Computed values

compound & space group & system & method & result \\
\hline
Ti$_{3}$ScN$_{4}$ & Cmmm & dilute-limit P incorporation & r²SCAN & heat of solution of P 1.08 eV; heat of solution of P at saturation 3.01 eV; change of volume by one atom of P 12.1 Å³ \\
C49 hafnium disilicide & Cmcm & dilute-limit P incorporation & r²SCAN & heat of solution of P 0.02 eV; heat of solution of P at saturation 1.18 eV; change of volume by one atom of P -1.3 Å³; excess of the heat at saturation over that from the element 1.16 eV \\